DFT results

KCaI3 (space group Cmcm) / r²SCAN shifted to the HSE06 gap+SOC / photon energy hν at the 1 per micron onset of direct absorption 4.74 eV / computed E<sub>onset</sub> − E<sub>g</sub> 0.40 eV / photon energy hν at the 10 per micron onset of direct absorption 5.42 eV / optical absorption coefficient for vertical transitions at a wavelength of 589 nm 0.00 per μm / photovoltaic efficiency limit of a 0.5 μm film from direct optical transitions 0.0 %